Y3AlO6 (R3, No. 146) / AM05 (remark: doubtful) / hole effective mass (harmonic mean over directions): 2.157 m_0
palmierite-type strontium orthovanadate, +3% biaxial strain in the (0001) plane / PBEsol (remark: doubtful) / hole effective mass (harmonic mean over directions): 2.191 m_0
BAl3P4 (Amm2, No. 38) / r2SCAN / hole effective mass (harmonic mean over directions): 0.340 m_0
YScInN3 (Imm2) / PBEsol (remark: doubtful) / hole effective mass (harmonic mean over directions): 0.612 m_0